DFT results

LaSF (P4/nmm) was studied in r²SCAN shifted to the HSE06 gap, where its n_∞ equals 2.28, its high-frequency dielectric constant equals 5.18, its optical constant n at 589 nm equals 2.38, its Δn (long-wavelength limit) equals 0.132, its birefringence value (Δn) at λ = 589 nm equals 0.165 and its photon energy at which the direct absorption coefficient reaches 1 μm⁻¹ equals 3.35 eV. In the lab, LaSF (P4/nmm) shows a refractive index of 2.06 (tetragonal, PbFCl type, least principal value, immersion). Ni7ZnP2 (No. 139) was studied in r2SCAN, where its Ni 3d contribution to N(E_F) in states per eV per Ni atom equals 0.51, its Zn 3d contribution to N(E_F) in states per eV per Zn atom equals 0.018 and its P 3p contribution to N(E_F) in states per eV per P atom equals 0.35. Sr2AgIn3 (No. 8) was studied in r2SCAN, where its calculated E_g equals 0.0 eV. Cs2KBiCl6 (No. 14) was studied in r²SCAN+rVV10, where its avg. Bader vol. (Cs) equals 40.0 Å^3, its avg. Bader vol. (K) equals 20.1 Å^3, its avg. Bader vol. (Bi) equals 19.9 Å^3 and its avg. Bader vol. (Cl) equals 36.8 Å^3. Within r²SCAN+rVV10 shifted to the HSE06 gap, NaBaAsS3 (No. 14) is found to have a calculated absorption edge offset above E_g of 0.22 eV, a photon energy at which the direct absorption coefficient reaches 10 μm⁻¹ of 3.44 eV, a direct optical absorption coefficient α at λ = 589 nm of 0.00 per μm and an ideal solar conversion efficiency of a 0.5 micron thick PV cell without phonon-assisted absorption of 6.6 %. BaMgAl2Si (No. 44) was studied in r2SCAN, where its average Bader charge of Ba equals 1.15 e, its average Bader charge of Mg equals 1.45 e, its average Bader charge of Al equals -0.17 e and its average Bader charge of Si equals -2.27 e. Within r²SCAN shifted to the HSE06 gap, RbMnIO6 (P312) is found to have a n_∞ of 1.88, a high-frequency dielectric constant of 3.52, an optical constant n at 589 nm of 1.93, a Δn (long-wavelength limit) of 0.158, a birefringence value (Δn) at λ = 589 nm of 0.183 and an Abbe value of 24. TiTaPdAu (No. 99) was studied in r2SCAN, where its bulk resistivity times mean free path along the axis where the product is largest equals 26.4 ×10⁻¹⁶ Ω m². Zr2CoRhAs2 (Pm) was studied in r2SCAN, where its conduction-band effective mass equals 2.60 m₀. Within r2SCAN, CaZn2 (No. 227) is found to have a color coordinate L* of 89, a colour parameter a* of 7, a b* value of -1 and a chroma in the CIE L*a*b* colour space of 7. Within r2SCAN, SrRhZnIn (No. 160) is found to have an avg. Bader vol. (Sr) of 21.6 Å^3, an avg. Bader vol. (Rh) of 27.4 Å^3, an avg. Bader vol. (Zn) of 18.4 Å^3 and an avg. Bader vol. (In) of 29.9 Å^3. Na2USn2S6 (No. 12) was studied in r²SCAN+rVV10, where its average Bader charge of Na equals 0.87 e, its average Bader charge of U equals 2.15 e, its average Bader charge of Sn equals 1.16 e and its average Bader charge of S equals -1.03 e. TiNb2Ge6 (No. 21) was studied in r2SCAN, where its avg. Bader vol. (Ti) equals 10.6 Å^3, its avg. Bader vol. (Nb) equals 14.7 Å^3 and its avg. Bader vol. (Ge) equals 17.4 Å^3. Within HSE06, Fe2ZrI8 (C2/m) is found to have a calculated E_g^dir of 2.40 eV and a calculated electronic band gap E_g with SOC included of 2.07 eV. Within HSE06, Tl2RuBrCl5 (Fmm2) is found to have a calculated E_g of 1.4 eV. Within r2SCAN, ScNiIn2 (No. 63) is found to have a 400–700 nm absorption cross section per volume of a sphere in water in the small-particle limit of 15 μm²/μm³ and a 700–1350 nm absorption cross section per volume of a sphere in water in the small-particle limit of 5.1 μm²/μm³. Ca3Cu2Ga9 (No. 71) was studied in r2SCAN, where its density of states at the Fermi level equals 0.20 per eV per atom. V2MnCo9 (No. 123) was studied in r2SCAN, where its 400–700 nm absorption cross section per volume of a sphere in water in the small-particle limit equals 9.8 μm²/μm³ and its 700–1350 nm absorption cross section per volume of a sphere in water in the small-particle limit equals 3.1 μm²/μm³. Ti4SnC2Te (No. 187) was studied in r2SCAN, where its main component V_zz of the EFG tensor at Sn equals -31.3 ×10²¹ V/m², its Sn-site field-gradient asymmetry parameter equals 0.00, its main component V_zz of the EFG tensor at C equals 0.18 ×10²¹ V/m², its C-site field-gradient asymmetry parameter equals 0.00, its main component V_zz of the EFG tensor at Te equals 1.57 ×10²¹ V/m² and its Te-site field-gradient asymmetry parameter equals 0.00. CaYbGe2N4 (No. 82) was studied in r2SCAN, where its E_g (r2SCAN, no SOC) equals 0.28 eV. Within r2SCAN, Sr2AuZn2 (No. 12) is found to have a ħω_p of 3.26 eV, a r.m.s. Fermi speed of 4.45 ×10⁵ m/s, a ρ_0 × λ of 23.0 ×10⁻¹⁶ Ω m², a smallest principal plasma frequency of 2.41 eV, a max. plasma freq. of 3.82 eV and a ρλ product along the best axis of 16.8 ×10⁻¹⁶ Ω m². Ti5Pd3 (No. 123) was studied in r2SCAN, where its density of states at the Fermi level equals 0.64 per eV per atom. Within r²SCAN+U, Ce5Nb2O12 (C2/m) is found to have a net spin moment of 0.0 μ_B/atom. calcium pyroniobate (No. 36) was studied in r2SCAN, where its Nb–O nearest-neighbor distance equals 1.81 Å and its Ca–O nearest-neighbor distance equals 2.33 Å.